Simulation summary

crystal	space group	case	method	remark	surface energy [J/m²]
PtRuP8F24	Amm2	(111) surface	r2SCAN+rVV10	perhaps lowered by a distortion	0.09
AgBi2TaTe2O10	P-1	(1-11) surface	r²SCAN	-	0.45